DFT results

Q: What does PBEsol give for wurtzite zinc sulfide (space group P6₃mc)?
A: The ε(0) is 9.
In the lab, ZnS (phase not stated) shows a static permittivity of 8.37 (298 K, at 10 kHz).

Q: What does PBEsol give for orthorhombic perovskite barium titanate ((001)-plane biaxial strain: -2.4%)?
A: The ε(0) is 46.
Experiment gives unstrained BaTiO3 (orthorhombic, Amm2) a static permittivity of 800 (213 to 268 K, approximate, below 1e8 Hz).

Q: What does PBEsol give for Mg₃SeTe₂ (space group P3m1) ((0001)-plane biaxial strain: -0.5%)?
A: The ε(0) is 8.

Q: What does PBEsol give for CdBe₄S₃Se₂ (space group R3m)?
A: The ε(0) is 8.

Task: estimate the PBE+D3(BJ) result for cubic rubidium sulfide.
Answer: ε(0) 6

Task: estimate the PBEsol result for scandium tantalate (space group Cmmm) (same cell size and shape as AlTaO₄).
Answer: ε(0) 37

Task: estimate the PBEsol result for SnGeSi₂O₈ (space group Immm) (at 9 GPa).
Answer: ε(0) 13

Task: estimate the r2SCAN+D3(BJ)-ATM result for InGaAl₂N₄ (space group I4̄).
Answer: ε(0) 9

Task: estimate the PBE result for Sr2MgWO6 (space group I4/m).
Answer: ε(0) 23

Q: What does PBEsol give for aluminum niobate (space group P1̄)?
A: The ε(0) is 17.
In the lab, AlNbO4 (C2/m) shows a static permittivity of 12 (ceramic, microwave frequency).

Q: What does PBE give for Cd₂SSe (space group P4̄m2) (remark: doubtful)?
A: The ε(0) is 12.

Q: What does r2SCAN give for ScInN₂ (space group R3̄m)?
A: The ε(0) is 40.